Calculated properties

Ba4Zn4Sn18Ge in I-43m, temperature: 600, bands: hse06, carriers: holes, doping: 19; strained cells' stresses (r2SCAN); longitudinal elastic constant supplied to AMSET: 75 GPa